Simulation summary

wurtzite SiGe in No. 186 by r2SCAN+rVV10 → theoretical band-gap energy 0.62 eV [measured: Si0.5Ge0.5 (alloy, amorphous): optical gap 1.45 eV (film, hydrogenated a-Si,Ge:H, about 50 at.% Ge, glow discharge, Tauc plot)]
GaAlAsSb in R3m, +1.5% uniaxial strain along [0001] by PBEsol → atomic volume 26.0 Å3/atom
W2NbCrN4 in P3m1, +2% biaxial strain in the (0001) plane, other dimensions held by PET-OMat-S (machine-learned potential) → elastic strain energy 17.40 meV atom⁻¹, direction-averaged in-plane stress σ_ip (positive for tension) 13.20 GPa
InNi₂Ag₃ in No. 187, +2% (0001) biaxial strain by WC → theoretical band-gap energy 0.00 eV
AgAu in No. 194 by LAK → electronic density of states near the Fermi level (within about 0.2 eV) 0.266 states/eV per atom, avg. Fermi velocity v_F 9.221 10⁵ m/s
In₄PAs₃ in No. 115 by AM05 → atomic volume 27.7 Å3/atom
TiPt in Pmma, on the lattice of TiAu by PBE → electronic density of states near the Fermi level (within about 0.2 eV) 1.356 states/eV per atom, avg. Fermi velocity v_F 2.488 10⁵ m/s, Drude plasma energy ħω_p averaged over directions 4.126 eV, mean ρ_0 × λ over crystal directions 9.032 10⁻¹⁶ Ω m²
AlBNP in No. 187, -1% (0001) biaxial strain by PBE+D3 → theoretical smallest direct gap 0.561 eV
ReSr₃H₇ in No. 194, -3% [0001] uniaxial strain by PBEsol → lattice parameter a 5.476 Å, lattice parameter c 12.51 Å, crystallographic density D_x 4.663 g/cm³, mean distance to the closest neighbouring atom 2.012 Å, shortest H–neighbor distance in the first coordination shell 1.790 Å, d_max from H to its first coordination shell 2.355 Å
SnSi2Ge3 in C222, -1% biaxial strain in the (001) plane by PET-OMat-S (machine-learned potential) → atomic volume 24.0 Å3/atom
LiK₅S₆ in No. 38 by SevenNet-0+D3(BJ) (machine-learned potential) (remark: doubtful: it relaxed to a cell whose proportions differ from the given one's by over 8%) → softest optical mode frequency at q = 0 (negative if unstable) -27.50 cm-1
AlB2N2P in Cm by PW91 → theoretical band-gap energy 0.00 eV
K₂ClBr in No. 12, strained +6.75% in shear between [100] and [010] by optB88-vdW → average electron effective mass 0.40 m₀
Co₃Pt₂Ge₂Si₃ in No. 156 by PBEsol → E_f -0.01 eV/atom
VHf₃CN₃ in No. 38, ferromagnetic (100) planes stacked antiferromagnetically by PBE → electronic density of states near the Fermi level (within about 0.4 eV) 0.398 states/eV per atom, largest atomic spin magnetic moment 0.555 Bohr magnetons, total energy referenced to the ferromagnetically initialised calculation 24.96 meV per V atom
MoVSe₂Te₂ in No. 156, using the TaMoSe₂Te₂ cell parameters by PBE+D3(BJ) → magnetic moment 0.14 μ_B/atom
CuPt-ordered InGaP2 in R3m by PBEsol → direction-averaged hole mass m_h (harmonic mean) 0.160 m₀
RuScLa₂O₆ in No. 123 by SevenNet-l3i5 (machine-learned potential) (remark: without LO-TO splitting) → maximum zone-center phonon frequency (no LO-TO splitting) 758 cm-1
NaGdO2 in I41/amd, +2% biaxial strain in the (001) plane by r2SCAN0 → theoretical band-gap energy 6.17 eV
Al₂Ru₄NbTi in No. 25 by r2SCAN+rVV10 → electronic density of states near the Fermi level (within about 0.2 eV) 0.676 states/eV per atom
InAlGa₂Y₂N₆ in No. 1, 71% unlike-species pairs, P1 ordering by PBE → atomic volume 14.1 Å3/atom
TiPtSiGe in Pmc21, +4.5% biaxial strain in the (001) plane, other dimensions held by r2SCAN → electronic density of states near the Fermi level (within about 0.2 eV) 0.518 states/eV per atom, elastic strain energy 54.39 meV atom⁻¹, direction-averaged in-plane stress σ_ip (positive for tension) 10.82 GPa
GeSiO₄ in No. 69 by PBEsol → average electron effective mass 0.51 m₀
CdZnS2 in P3m1, at 6 GPa by PBEsol → direction-averaged hole mass m_h (harmonic mean) 0.410 m₀